HSE12 run on Ni2Se4Zn (I41/amd), Al replacing Zn, 1 in 4 finished: density of states within about 0.4 eV of the Fermi energy = 0.427 states/eV per atom
GGA-PBEsol run on As3AuLa2Rh4 (P-4m2) finished: density of states within about 0.4 eV of the Fermi energy = 0.590 states/eV per atom
r²SCAN run on Cd5InPd2 (P3m1) finished: density of states within about 0.4 eV of the Fermi energy = 0.299 states/eV per atom
HSE run on CY5 (R-3m), N replacing C, 1 in 4 finished: density of states within about 0.4 eV of the Fermi energy = 0.939 states/eV per atom
HSE run on B2Nb3 (P4/mbm), Mn replacing Nb (12-fold site), 4.17% Mn finished: density of states within about 0.4 eV of the Fermi energy = 0.240 states/eV per atom
r²SCAN run on InSn3 (I4/mmm) (remark: doubtful) finished: density of states within about 0.4 eV of the Fermi energy = 0.479 states/eV per atom
r²SCAN run on La3TiAlS7 (P63), Si substituting for Al, 1 in 4 finished: density of states within about 0.4 eV of the Fermi energy = 0.200 states/eV per atom, spin polarization P close to the Fermi level = 51.39 %, total magnetization of the cell = 7 Bohr magnetons, maximum spin magnetic moment on a single atom = 1.452 Bohr magnetons
WC run on Ca2RuSi2 (C2/m), Ge substituting for Si (3-fold site), 1 in 12 finished: density of states within about 0.4 eV of the Fermi energy = 0.529 states/eV per atom
N12-SX run on NiAs-type AlP finished: density of states within about 0.4 eV of the Fermi energy = 0.101 states/eV per atom
HSE run on MgTi (P4/nmm), Mn replacing Mg, 1 in 18 finished: density of states within about 0.4 eV of the Fermi energy = 0.359 states/eV per atom, spin polarization P close to the Fermi level = -16.50 %, maximum spin magnetic moment on a single atom = 4.510 Bohr magnetons
GGA-PBEsol run on Cr2FeGaN (P4/mmm), neutral Cr antisite on the Fe site, 30-atom cell finished: density of states within about 0.4 eV of the Fermi energy = 0.968 states/eV per atom, spin polarization P close to the Fermi level = -4.15 %, total magnetization of the cell = 7.198 Bohr magnetons, maximum spin magnetic moment on a single atom = 1.165 Bohr magnetons
GGA-PBEsol run on MgY4AuZn2 (R-3m), Ag substituting for Mg, 1 in 4 finished: density of states within about 0.4 eV of the Fermi energy = 0.842 states/eV per atom
optPBE-vdW run on AlPt6Zn8 (R-3) finished: density of states within about 0.4 eV of the Fermi energy = 0.372 states/eV per atom
r²SCAN run on ordered Hf0.5Zr0.375Ti0.125 (Pmn21), Y replacing Zr (site 1 of 2), 1 in 12 finished: density of states within about 0.4 eV of the Fermi energy = 0.941 states/eV per atom
HSE12 run on CoSi (R-3m) finished: density of states within about 0.4 eV of the Fermi energy = 0.092 states/eV per atom, spin polarization P close to the Fermi level = 44.30 %, maximum spin magnetic moment on a single atom = 1.069 Bohr magnetons
GGA-PBEsol run on Nb2CoSi2 (C2/m), Pt substituting for Co, 1 in 6 finished: density of states within about 0.4 eV of the Fermi energy = 0.539 states/eV per atom